At the rev-vdW-DF2 level, SiH2Cl2 on Ni/Si-terminated NiSi(111) with preadsorbed acac (1.9 nm⁻²) (1.54 nm² cell, acac: acetylacetonate) (remark: this method missed its lab check on clean surfaces; the clean surface's cell may differ in width; it binds differently on the clean surface) shows a change in adsorbate binding energy from the clean surface (positive = weakened, negative = strengthened) of -0.12 eV. According to ωB97M-V//ωB97X-D3(BJ), the gas-phase dissociation InCpCl2⁻ (rearranged) → InCpCl⁻ (rearranged) + Cl (remark: not checked against measurements) has an E_diss at 0 K of 2.59 eV. According to DFT-r2SCAN, a freestanding (0001) thin film (t = 1.71 nm) of Ru (ruthenium metal) (P63/mmc) (8 atomic layers, with 7.9 N atoms/nm² adsorbed in an ordered layer on the top face, 300 K, current along [11-20], by projection on atomic spheres) has a G_ads/G_total (ballistic, adsorbed N) of 1.1 %, a layer-resolved ballistic conductance fraction (layer 1 from the top) of 12.0 %, a layer-resolved ballistic conductance fraction (layer 2 from the top) of 12.3 %, a layer-resolved ballistic conductance fraction (layer 3 from the top) of 10.8 %, a layer-resolved ballistic conductance fraction (layer 4 from the top) of 11.7 % and a layer-resolved ballistic conductance fraction (layer 5 from the top) of 12.2 %. At the rev-vdW-DF2 with HSE06 band edges level, Ge on Al's site in GaAl7N8 (Cm) (an ordered alloy, on the 4b site with 4 N neighbours at a mean 1.89 Å, with the pure elements as reservoirs) (remark: not checked against measurements) shows a defect formation energy at mid-gap of 2.90 eV and a thermodynamically stable charge state at EF = E_VBM + Eg/2 of 1 e. According to r2SCAN ΔSCF on r2SCAN+rVV10 geometries, a C atom (bonded to O and 2 C) of intact adsorbed acetylacetone (enol) on OH-terminated m-HfO2(-111) (terminal OH: 2.3 nm⁻², bridging OH: 2.3 nm⁻²) (coverage 0.76 per nm²) (remark: its lab check passed, but had no case like this; at best metastable, as a reacted form is lower; a bond of the surface opens) has a binding energy Eb of the carbon 1s level with respect to the vacuum level of the surface without adsorbates (calibrated to one measured line) of 291.17 eV. According to HSE06-D3//r2SCAN+rVV10, AlMe2Cl on the 2×1-reconstructed Si(100) surface, H-terminated with one H on each dimer atom (coverage 0.85 per nm², intact) (remark: not checked against measurements) has a ΔE_ads relative to ½ [Al(CH3)2Cl]2(g) of -0.03 eV. According to DFT-r2SCAN, an Y dopant on a Si site (Y_{Si}) in alpha-quartz silicon dioxide (P3221) (net spin 1 μB at charge 0 and 0 μB at charge -1) (remark: it has rearranged away from the named sites; such barriers missed their lab check, and real ones can be far lower) has an activation barrier for capture of a hole at charge -1, Marcus model of 0.05 eV. At the DD-PBE0 on r2SCAN geometries level, amorphous Si3N4 with one added Sb atom (charge 0, mean over cells' lowest sites) (remark: not checked against measurements; a learned potential made the glass; the guest binds to a flaw of the glass in some cells) shows an incorporation energy relative to an isolated Sb atom of 0.97 eV.